1. Ti4RuAg (P4/mmm, No. 123), (110) surface, 4.2 Å film: HSEsol mean density of states in a window of roughly ±0.2 eV centred on E_F 0.634 states/eV per atom
2. anti-Th3P4-type Gd4Sb3, Zr dopant on a Gd site, 1 in 16: SevenNet-0 (machine-learned potential) substitution energy E_sub 0.99 eV
3. Pt2NiAg (R-3m, No. 166), (11-20) surface, 6.8 Å film: HISS (remark: doubtful: it includes the strain energy of another functional's geometry) γ_surf 1.81 J m⁻²
4. NbCrS5 (P21/m), sheet, 1 layer: SevenNet-l3i5 (machine-learned potential) (remark: doubtful: it includes the strain energy of another functional's geometry) formation energy -0.70 eV atom⁻¹
5. NiTi2O5 (Cmcm, No. 63), (001) surface, 14.8 Å film: PBEsol magnetic moment per atom 0.25 μB/atom
6. Sc3AlO6 (C2/m, No. 12), Ti dopant on a Sc site (5-fold site), 1 in 12: r²SCAN+D3(BJ)-ATM (remark: doubtful: it includes the strain energy of another functional's geometry) substitution energy E_sub 2.04 eV
7. ZrRhAs (F-43m, No. 216): PET-OMat-S (machine-learned potential) Hill-averaged shear modulus G_H 55.59 GPa, Young's modulus (Voigt–Reuss–Hill average) 147.7 GPa, elastic modulus C11 198.6 GPa, elastic modulus C12 115.9 GPa, elastic modulus C44 67.78 GPa, Voigt-Reuss-Hill Poisson ratio ν_VRH 0.328
8. SnGeO3 (R-3, No. 148), sheet, 1 layer: HSE06 electron affinity χ 1.47 eV